First-principles data

cubic TaAg4W3 (Im-3m) by PET-OMat-S (machine-learned potential) (remark: doubtful: the cell and its end members may not have kept one structure) -> ΔH_mix relative to Ta5W3 (Im-3m) and Ag5W3 (Im-3m) 213.1 meV atom⁻¹